Computed values

Calculations on the (010) surface of monoclinic Ti3VC2N2 in Cm (film 7.4 angstroms in thickness) with r2SCAN+D3(BJ)-ATM yield a density of states within about 0.2 eV of the Fermi level of 0.439 states/eV per atom.
Calculations on orthorhombic Au2Ag in Cmcm with DFT (PBEsol) yield a density of states within about 0.2 eV of the Fermi level of 0.292 states/eV per atom.